Formula; Symmetry; System; Theory; Lattice constant a [Å]; c lattice constant [Å]; ⟨d_NN⟩ (dopant site, 12-fold coordination) [Å]; Relative change in volume per atom [%]
In₅CoLa; P4/mmm, tetragonal; Sr incorporated on the La sublattice (Sr_La), 1 out of 4; r²SCAN; 4.636; 7.641; 3.315; 0.117